When decomposition of adsorbed SiH(CH$_{3}$)$_{2}$ to adsorbed SiHCH$_{3}$ and adsorbed CH$_{3}$ on the Mo(110) surface is calculated with optB88-vdW//rev-vdW-DF2 (remark: the same calculation in rev-vdW-DF2 missed its lab check), the activation energy (E$_{a}$) relative to the adsorbed reactant state is 0.52 eV.

When the reaction CH3NH* → CH3N* + H* on Ru/Si-terminated CsCl-type RuSi(110) is calculated with optB88-vdW//rev-vdW-DF2 (remark: the same calculation in rev-vdW-DF2 missed its lab check), the activation energy (E$_{a}$) relative to the adsorbed reactant state is 1.00 eV.

We ran rev-vdW-DF2 on the reaction Mo((CH3)3CN)2* → Mo(CH3C(CH2)(CH3)N)((CH3)3CN)* + H* on Si-terminated tetragonal MoSi2(112) (remark: this method missed its lab check) and found that its activation energy (E$_{a}$) relative to the adsorbed reactant state is 1.78 eV.

When the reaction HCl* → Cl* + H* on Ni/Si-terminated NiSi(010) (axes b < a < c) is calculated with rev-vdW-DF2 (remark: this method missed its lab check), the activation energy (E$_{a}$) relative to the adsorbed reactant state is 0.07 eV and the energy of the activated complex relative to the reactant in the gas phase is -0.16 eV.

We ran optB88-vdW//rev-vdW-DF2 on the breakup of surface-bound SiCl$_{3}$N(CH$_{3}$)$_{2}$ into surface-bound SiCl$_{2}$N(CH$_{3}$)$_{2}$ and Cl fragments on (021)-oriented, Si-terminated C49 TiSi$_{2}$ (crystal axes chosen so that a < c < b) (remark: the same calculation in rev-vdW-DF2 missed its lab check) and found that its activation energy (E$_{a}$) relative to the adsorbed reactant state is 0.77 eV and its energy of the activated complex relative to the reactant in the gas phase is -0.04 eV.

When the dissociation of adsorbed CH$_{2}$ into adsorbed CH and H on Ir(111) is calculated with r2SCAN+rVV10//rev-vdW-DF2 (remark: the same calculation in rev-vdW-DF2 missed its lab check; the saddle is mainly another motion than the bond's breaking), the activation energy (E$_{a}$) relative to the adsorbed reactant state is 0.06 eV.

We ran rev-vdW-DF2 on the fragmentation of adsorbed Si$_{3}$H$_{8}$ into SiH$_{3}$SiH$_{2}$ and SiH$_{3}$ adspecies on Si-terminated t-WSi$_{2}$(112) (remark: this method missed its lab check) and found that its activation energy (E$_{a}$) relative to the adsorbed reactant state is 0.51 eV and its energy of the activated complex relative to the reactant in the gas phase is -0.04 eV.

We ran RPBE//rev-vdW-DF2 on the dissociation of adsorbed CH$_{3}$C(CH$_{3}$)O into adsorbed CH$_{3}$C(CH$_{2}$)O and H on Cu(111) (remark: the reactant is unbound in this method, so this means little) and found that its activation energy (E$_{a}$) relative to the adsorbed reactant state is 1.40 eV.